Task: estimate the r2SCAN result for the Mn-Ni-In-Sn compound Mn₂Ni₄InSn (P4mm).
Answer: net magnetic moment μ 1.16 μB/atom

Task: estimate the HSEsol result for ordered Ba₀.₅Sr₀.₅I₂ (I4₁/amd).
Answer: cell volume per atom 43.5 A^3/atom

Q: What does r²SCAN+rVV10 give for CsAuBrCl2 (I4/mmm)?
A: The net magnetic moment μ is 0.00 μB/atom.

Q: What does r2SCAN give for tantalum nickel boride (Ta₃Ni₂₀B₆) (Fm-3m)?
A: The cell volume per atom is 10.0 A^3/atom.